tetragonal Zn₃Y₄Li (space group I4/mmm), (116) surface plane / r2SCAN / surface formation energy 1.13 J/m^2
monoclinic UIn₂Sr₃O₉ (space group P2₁/c) / r2SCAN / magnetic moment 0.00 Bohr magnetons per atom
3R-Ta2CS2 (space group R-3m) / optB86b-vdW / magnetic moment 0.00 Bohr magnetons per atom
olivine-type GaYCaO₄ / HSE06 / calculated band gap Eg 5.38 eV